Computed values

With optB86b-vdW, we obtain for the (10-11) surface of MnSn [P6/mmm] (7.4 Å film) a work function of 4.5 eV. Calculations on a (010) slab of monoclinic Ca2Cu2Si [C2/c] (11.0 Å thick film) with HSE06 (remark: doubtful: it includes the strain energy of another functional's geometry) yield an E_surf of 0.8 J m⁻². With r2SCAN+D3(BJ)-ATM+SOC, we obtain for a (10-10) slab of hexagonal Ti6AuAs2 [P-62m] (12.1 Å thick film) a N(E) within ~0.2 eV of E_F of 1.120 states/eV per atom. Calculations on a (101) slab of tetragonal CaLa4N4 [I4/m] (8.9 Å thick film) with WC yield a N(E) within ~0.2 eV of E_F of 0.667 states/eV per atom. With PBEsol, we obtain for hexagonal ZrAgAl [P-6m2] a N(E) within ~0.2 eV of E_F of 0.711 states/eV per atom, an average v_F of 3.527 10⁵ m/s, a G_H of 61.10 GPa, a VRH-averaged elastic modulus E of 156.4 GPa, an elastic stiffness c11 of 219.1 GPa and an elastic stiffness c12 of 79.42 GPa. Calculations on Au_Y (site 1 of 3) in B-type yttrium(III) oxide (8.33% Au substitution) with r²SCAN yield an a-axis length of 14.05 Å, a lattice parameter b of 3.507 Å, a cell parameter along the c axis of 8.605 Å, an average bond length at the dopant site (7 nearest neighbors) of 2.496 Å and a relative change in volume per atom of 1.497 %. With r²SCAN, we obtain for the (110) surface of ZrPtPdIn [F-43m] (6.9 Å film) a calculated electronic band gap of 0.0 eV. With r2SCAN+SOC, we obtain for orthorhombic Ta5W [Cmmm] a N(E) within ~0.4 eV of E_F of 1.088 states/eV per atom. With r2SCAN+D3(BJ)+SOC, we obtain for Cu_Au (3-fold site) in monoclinic Sr3Au4Al2 [C2/m] (1/12 substitution) a N(E) within ~0.4 eV of E_F of 0.498 states/eV per atom. With r²SCAN, we obtain for CoPdZrSi2 [F222] a transverse elastic wave velocity in the polycrystal of 3.555 km/s and a Debye temperature from elastic constants of 484.1 K. With MS0, we obtain for a (001) slab of triclinic Sr3Zn3Ga [P-1] (14.6 Å thick film) (remark: doubtful: the cell's symmetry or starting geometry may have kept it from a lower structure) a work function of 3.4 eV. With r2SCAN+rVV10, we obtain for monoclinic Pd2In [C2/m] a cell volume per atom of 16 Å³/atom. Calculations on Zn substituting for Ga (14-fold site) in Rh2NiGa3 [P4/mmm] (1 in 12) with LDA yield a N(E) within ~0.4 eV of E_F of 0.444 states/eV per atom. Calculations on Se substituting for As in Ga6N2P3As [P3m1] (1 in 4) with PBEsol (remark: doubtful) yield a substitutional energy of -0.1 eV. Calculations on a (11-20) slab of zirconium carbosulfide MAX phase (5.1 Å thick film) with PBEsol yield an E_surf of 2.4 J m⁻². Calculations on a (100) slab of orthorhombic LaScAl2O6 [Imm2] (10.6 Å thick film) with r2SCAN+rVV10 (remark: doubtful: the cells may differ in a second way, such as a distortion that only some of them made, so their differences needn't come from the stated change) yield an ionization energy of 5.9 eV. With BEEF-vdW, we obtain for monoclinic Hf2Sn2S5Se3 [Pm] a calculated max. energy gap near E_F of 0.630 eV and a calculated occupied-unoccupied gap of 0.630 eV. With PBEsol, we obtain for a (100) slab of tetragonal Np2Ni2In [P4/mbm] (3.5 Å thick film) (remark: not the ground state) a N(E) within ~0.2 eV of E_F of 3.616 states/eV per atom and an electron spin polarization in an energy window around E_F of 84.43 %. With PBEsol, we obtain for the (010) surface of Au2Ag7Ga2 [C2/m] (8.0 Å film) an E_surf of 1.2 J m⁻². With r²SCAN, we obtain for neutral V_N (next to 5 Hf and 1 Nb) in tetragonal Hf4NbN5 [I4/m] (30 atoms per supercell, pure elements as reference) (remark: doubtful) a formation enthalpy of 3.3 eV. Calculations on 3R beta-CuCNS [R3m] with HSE06 yield a calculated max. energy gap near E_F of 3.558 eV and a calculated occupied-unoccupied gap of 3.558 eV. In the lab, CuCNS (R3m) shows an optical gap of 3.6 eV (β, p-type, absorption edge at 345 nm, diffuse reflectance). With r²SCAN, we obtain for Zn_Mn (site 1 of 2) in tetragonal Mn2FeCoN4 [I-4] (1/8 substitution) a N(E) within ~0.4 eV of E_F of 0.612 states/eV per atom. Calculations on monoclinic iridium(III) bromide (IrBr3) [C2/m] with rVV10 yield a calculated electronic band gap of 1.2 eV. Calculations on a sheet of SrPb2O2Cl2 [C2/m] (1 layer) with r²SCAN (remark: doubtful) yield an orientationally averaged effective hole mass (harmonic average) of 5.796 m_e.